Compound & Symmetry & System & Theory & Remark & Result \\
\hline
orthorhombic Ga$_4$PAsSb$_2$ & Pmm2 & -0.75% uniaxial strain parallel to [010] & vdW-DF3-opt2 & - & energy relative to the unstrained cell 0.393 meV/atom; uniaxial stress, positive in tension -0.546 GPa \\
rhombohedral HgCd$_2$Mg$_2$Te$_5$ & R3m & biaxially strained by -3.6% in the (0001) plane, cell otherwise fixed & r2SCAN & - & energy relative to the unstrained cell 27.78 meV/atom; mean in-plane stress, positive in tension -3.834 GPa \\
rhombohedral Al$_3$GaZn$_2$O$_8$ & R$\bar{3}$m & biaxially strained by +2.4% in the (0001) plane, cell otherwise fixed & r²SCAN+D4 & - & energy relative to the unstrained cell 16.57 meV/atom; mean in-plane stress, positive in tension 11.00 GPa \\
rhombohedral CoLaH$_6$ & R$\bar{3}$m & -1% isotropic strain within the (0001) plane & MS2 & - & energy relative to the unstrained cell 1.086 meV/atom; mean in-plane stress, positive in tension -1.985 GPa \\
tetragonal Zn$_2$HgMgSe$_4$ & P$\bar{4}$m2 & -4.5% isotropic strain within the (001) plane & WC & - & energy relative to the unstrained cell 16.52 meV/atom; mean in-plane stress, positive in tension -2.480 GPa \\
trigonal Al$_8$P$_4$As$_3$Sb & P3m1 & -1.5% uniaxial strain parallel to [11$\bar{2}$0] & r²SCAN+SOC & - & energy relative to the unstrained cell 1.975 meV/atom; uniaxial stress, positive in tension -1.894 GPa \\
orthorhombic Si$_2$Ge$_3$C & Imm2 & +0.5% isotropic strain within the (001) plane & MACE-MPA-0 (machine-learned potential) & - & energy relative to the unstrained cell 0.247 meV/atom; mean in-plane stress, positive in tension 0.444 GPa \\
monoclinic Sc$_3$K$_3$Se$_2$STe$_3$ & Cm & ε = +1.6% along [100], all other strain components zero & r²SCAN+SOC & - & energy relative to the unstrained cell 1.719 meV/atom; uniaxial stress, positive in tension 1.184 GPa \\
cubic CoMn$_2$Ge & F$\bar{4}$3m & ε = +1.5% along [001], all other strain components zero & CHGNet 0.3.0 (machine-learned potential) & - & energy relative to the unstrained cell 1.378 meV/atom; uniaxial stress, positive in tension 2.571 GPa \\
ZnHgSe2 & Cm & +1% uniaxial strain along [001] & r2SCAN & - & energy relative to the unstrained cell 0.446 meV/atom; uniaxial stress, positive in tension 0.553 GPa \\
trigonal zinc sulfide (ZnS) & P3m1 & biaxially strained by +2% in the (11$\bar{2}$0) plane, cell otherwise fixed & PBEsol & - & energy relative to the unstrained cell 8.476 meV/atom; mean in-plane stress, positive in tension 3.391 GPa \\
hexagonal PdPtLa$_2$P$_2$ & P$\bar{6}$m2 & -2% isotropic strain within the (0001) plane & SOGGA & doubtful & energy relative to the unstrained cell 14.11 meV/atom \\
tetragonal Sn$_3$Si$_7$ & I$\bar{4}$m2 & ε = +3% along [110], all other strain components zero & SevenNet-l3i5 (machine-learned potential) & - & energy relative to the unstrained cell 6.822 meV/atom; uniaxial stress, positive in tension 2.934 GPa \\
Be2Sn2PAs3 & C2 & +1.5% biaxial strain in the (001) plane & r2SCAN & - & energy relative to the unstrained cell 4.275 meV/atom; mean in-plane stress, positive in tension 2.066 GPa \\
rhombohedral Al$_4$In$_3$P$_7$ & R3m & ε = +3.6% along [1$\bar{1}$00], all other strain components zero & PET-OMAD-S (machine-learned potential) & - & energy relative to the unstrained cell 11.32 meV/atom; uniaxial stress, positive in tension 4.374 GPa \\
MgZnO2 & I41/amd & -1.5% biaxial strain in the (001) plane & r2SCAN & - & energy relative to the unstrained cell 4.157 meV/atom; mean in-plane stress, positive in tension -4.747 GPa \\
rhombohedral Ga$_2$InBP$_4$ & R3m & +0.5% isotropic strain within the (0001) plane & PBEsol & - & energy relative to the unstrained cell 0.525 meV/atom; mean in-plane stress, positive in tension 0.872 GPa \\
monoclinic SnCuYSe$_2$S & Cc & biaxially strained by +2.4% in the (100) plane, cell otherwise fixed & r2SCAN & - & energy relative to the unstrained cell 8.064 meV/atom; mean in-plane stress, positive in tension 2.111 GPa \\
rock-salt zirconium nitride & - & -2.4% isotropic strain within the (111) plane & PBEsol & doubtful & energy relative to the unstrained cell 18.64 meV/atom \\
tetragonal Sn$_3$Ge$_5$ & P$\bar{4}$m2 & -1.5% isotropic strain within the (110) plane & HSE06 & - & energy relative to the unstrained cell 4.131 meV/atom; mean in-plane stress, positive in tension -1.662 GPa \\
tetragonal Cu$_4$Pd & I4/m & +2.25% uniaxial strain parallel to [001] & MEAM (force field) & - & energy relative to the unstrained cell 1.473 meV/atom; uniaxial stress, positive in tension 1.813 GPa \\
tetragonal SrLiNaSiO$_4$ & I$\bar{4}$ & -1% isotropic strain within the (001) plane & vdW-DF2 & - & energy relative to the unstrained cell 1.115 meV/atom; mean in-plane stress, positive in tension -1.324 GPa \\
rhombohedral Ga$_2$TeSe & R3m & +1.5% isotropic strain within the (0001) plane & LDA & - & energy relative to the unstrained cell 3.358 meV/atom; mean in-plane stress, positive in tension 1.389 GPa \\
cubic boron nitride & - & -0.5% isotropic strain within the (111) plane & LDA & - & energy relative to the unstrained cell 1.003 meV/atom; mean in-plane stress, positive in tension -5.658 GPa \\
YN & P63/mmc & +1.5% shear strain between [1-100] and [11-20] & PET-MAD-S 1.6 (machine-learned potential) & - & energy relative to the unstrained cell 0.217 meV/atom; shear stress 0.303 GPa \\
tetragonal AlGaN$_2$ & P$\bar{4}$m2 & biaxially strained by +1.6% in the (001) plane, cell otherwise fixed & r2SCAN & - & energy relative to the unstrained cell 7.357 meV/atom; mean in-plane stress, positive in tension 6.805 GPa \\
orthorhombic Ge$_2$Sn$_5$Si & Cmm2 & biaxially strained by +3% in the (001) plane, cell otherwise fixed & GFN1-xTB (tight binding) & doubtful: it relaxed to a cell whose proportions differ from the given one's by over 8% & energy relative to the unstrained cell 19.83 meV/atom; mean in-plane stress, positive in tension 3.226 GPa \\
monoclinic Zn$_2$Rb$_2$OSe$_2$ & C2/m & +2% uniaxial strain parallel to [100] & LDA & - & energy relative to the unstrained cell 2.447 meV/atom; uniaxial stress, positive in tension 1.730 GPa \\
In7As2Sb5 & R3m & -1.5% uniaxial strain along [11-20] & PBEsol & - & energy relative to the unstrained cell 1.184 meV/atom; uniaxial stress, positive in tension -0.772 GPa \\
monoclinic InHg$_2$CuTe$_4$ & Cm & +2.4% isotropic strain within the (010) plane & vdW-DF & - & energy relative to the unstrained cell 7.238 meV/atom; mean in-plane stress, positive in tension 1.289 GPa \\
zinc-blende cadmium selenide & F$\bar{4}$3m & -2.4% uniaxial strain parallel to [111] & AM05 & - & energy relative to the unstrained cell 2.889 meV/atom; uniaxial stress, positive in tension -1.375 GPa \\
orthorhombic AgAu$_5$ & Cmmm & ε = +1% along [010], all other strain components zero & PET-OMAD-S (machine-learned potential) & - & energy relative to the unstrained cell 0.869 meV/atom; uniaxial stress, positive in tension 1.645 GPa \\